orthorhombic Sc5As4Se [Immm] by DFT (PBEsol) → ΔEf -1.50 eV atom⁻¹
C46H54Si2 [P-1], at 2 GPa by vdW-DF-cx → electron band mass 2.90 m0
hexagonal Mn5Ge3 [P63/mcm] by DFT (PBEsol) → mean atomic volume 13.0 A^3/atom
tetragonal MgCd4O5 [I4/m], +2% uniaxial strain along [100] by DFT (PBEsol) → DOS near EF (about ±0.2 eV) 0.117 states/eV per atom, E_strain 1.933 meV atom⁻¹, uniaxial stress σ (positive in tension) 2.555 GPa
trigonal Se, +4.5% shear strain between [11-20] and [0001] by r2SCAN+D3(BJ) (remark: doubtful: it relaxed to a cell whose proportions differ from the given one's by over 8%) → electron band mass 0.22 m0
rhombohedral PtZr3S6Se2 [R-3m], +0.8% uniaxial strain along [0001] by r2SCAN50 → calculated electronic band gap 3.29 eV
tetragonal Ta8Ru3Mg [P4/mmm] by BEEF-vdW → DOS near EF (about ±0.4 eV) 0.858 states/eV per atom
tetragonal CaTa2O6 [P4/mmm] by DFT (PBEsol) → bulk modulus B 212 GPa
Bi2O2ClBr, 2D sheet, +2% biaxial strain in its plane by r2SCAN meta-GGA → ionization energy 7.72 eV
monoclinic Mg2SO4 [P2/c] by LDA+U (remark: doubtful) → electron band mass 0.49 m0
trigonal BaPtBiO6 [P-31c] by DFT (PBEsol) → energy difference ΔE with respect to the P312 ordered configuration -0.873 meV atom⁻¹
tetragonal YRh2GeP [I4mm] by DFT (PBEsol) → ΔEf -1.06 eV atom⁻¹
LuOH [F-43m] by r2SCAN meta-GGA → mean atomic volume 11.4 A^3/atom
Sr2Tl2Se5 [Ima2] by r2SCAN meta-GGA → mass density 5.779 g/cm3, mean nearest-neighbour (NN) spacing 2.774 Å, lattice parameter along the a axis 19.06 Å, lattice constant b 7.893 Å, c lattice constant 7.480 Å, avg. 1NN shell distance (Tl site) 2.759 Å
tetragonal Ti2Co4AgIr [P4/mmm] by optB86b-vdW → DOS near EF (about ±0.2 eV) 1.012 states/eV per atom
tetragonal scheelite BiVO4 [I41/a], -3% uniaxial strain along [001] by r2SCAN meta-GGA → electron band mass 1.14 m0